Calculated properties

We ran PBEsol on Cu4BiAs3S4 (Pm) (-1.6% biaxial strain in the (001) plane) and found that its longest As–X distance (X = first-shell neighbor) is 2.517 angstrom and its out-of-plane strain normal to (001) is 1.596 %.